{"compound": "ferroelectric orthorhombic hafnium dioxide", "system": "Sr-for-Hf substitution adjacent to the H interstitial, C1 geometry, q = -1", "method": "RPBE at r²SCAN's lattice", "remark": "the structure may be metastable in r2SCAN", "d(H–O) at the defect [Å]": 0.978, "d(H···O) from the defect H to the closest acceptor it faces [Å]": 2.035}
{"compound": "α-quartz germanium oxide", "space_group": "P3_121", "system": "Ge monovacancy adjacent to the H interstitial, C1 geometry, q = -1", "method": "HSE06 at r²SCAN's lattice", "H-O bond distance at the defect in the 72-site cell with one k-point [Å]": 1.020, "d(H···O) to the closest acceptor faced by the defect H (72-site supercell, 1 k-point) [Å]": 1.552, "bond length r(O–O) in the defect center (72-site supercell, one k point) [Å]": 1.438}